{"compound": "Ir", "space_group": "Fm-3m, cubic", "system": "Ar–vacancy complex, argon with 12 Ir in its first coordination shell", "method": "RPBE on rescaled r²SCAN geometries", "remark": "not checked against measurements; the small cell strains the interstitial, raising its energy", "binding energy E_b between the vacancy and the Ar interstitial (zero-point vibrations omitted, positive if binding is favourable) [eV]": 8.54, "zero-point-corrected vacancy binding energy E_bind of interstitial Ar (ZPE from r2SCAN, positive when binding is favorable) [eV]": 8.58}